Calculated properties

In experiments on unstrained GaP (F-43m), the hole mass is 0.6 m_e (single value). When zinc-blende GaP [F-43m] (+1% biaxial strain in the (001) plane, other dimensions held) is calculated with DFT (PBEsol), the hole effective mass m$_h$* harmonically averaged over directions is 0.196 m0, the E$_{strain}$ is 2.228 meV per atom and the mean in-plane stress σ$_∥$ (positive = tensile) is 1.892 GPa.
When wurtzite magnesium selenide [P6$_3$mc] is calculated with DFT (PBEsol), the hole effective mass m$_h$* harmonically averaged over directions is 0.483 m0.
We ran DFT (PBEsol) on Cs3RbF4 [Pm-3m] (remark: doubtful) and found that its hole effective mass m$_h$* harmonically averaged over directions is 1.728 m0.
We ran PBE+D3(BJ) on 2H-tin disulfide and found that its hole effective mass m$_h$* harmonically averaged over directions is 0.661 m0, its VRH shear modulus G is 23.46 GPa, its Hill-averaged Young's modulus is 57.99 GPa, its elastic stiffness coefficient c$_{11}$ is 126.9 GPa and its elastic stiffness coefficient c$_{12}$ is 33.12 GPa.